sapphire (alumina), rhenium-for-aluminum substitution, lowest formation energy configuration for each q
functional: DD-r²SCAN
remark: the supercell may bias an open shell's anisotropy; not checked against measurements
lowest eigenvalue of the elastic dipole tensor in charge state +1, with the Fermi level at the VBM (positive for lattice expansion): 11.4 eV
middle principal elastic dipole moment at charge +1, Fermi level at VBM (sign convention: positive expands the crystal): 11.4 eV
largest eigenvalue of the defect force-dipole tensor at charge +1, with the Fermi level at the valence band edge (positive when the defect expands the lattice): 18.3 eV

m-hafnium oxide, complex of a calcium-for-hafnium substitution and a tantalum-for-hafnium substitution, lowest formation energy configuration for each q
functional: DD-r²SCAN
remark: the pair may not be bound; the supercell may bias an open shell's anisotropy; not checked against measurements
lowest eigenvalue of the elastic dipole tensor in charge state -3, with the Fermi level at the VBM (positive for lattice expansion): 9.8 eV
middle principal elastic dipole moment at charge -3, Fermi level at VBM (sign convention: positive expands the crystal): 12.2 eV
largest eigenvalue of the defect force-dipole tensor at charge -3, with the Fermi level at the valence band edge (positive when the defect expands the lattice): 25.0 eV

wurtzite gallium nitride (P6₃mc, no. 186), complex of a fluorine-for-nitrogen substitution and a vacancy on the gallium sublattice, lowest formation energy configuration for each q
functional: DD-r²SCAN
remark: not checked against measurements
lowest eigenvalue of the elastic dipole tensor in charge state -1, with the Fermi level at the VBM (positive for lattice expansion): 5.1 eV
middle principal elastic dipole moment at charge -1, Fermi level at VBM (sign convention: positive expands the crystal): 5.1 eV
largest eigenvalue of the defect force-dipole tensor at charge -1, with the Fermi level at the valence band edge (positive when the defect expands the lattice): 6.4 eV

4H-silicon carbide, niobium-for-silicon substitution, lowest formation energy configuration for each q
functional: r²SCAN
remark: not checked against measurements
lowest eigenvalue of the elastic dipole tensor in charge state -1, with the Fermi level at the VBM (positive for lattice expansion): 9.7 eV
middle principal elastic dipole moment at charge -1, Fermi level at VBM (sign convention: positive expands the crystal): 16.0 eV
largest eigenvalue of the defect force-dipole tensor at charge -1, with the Fermi level at the valence band edge (positive when the defect expands the lattice): 16.0 eV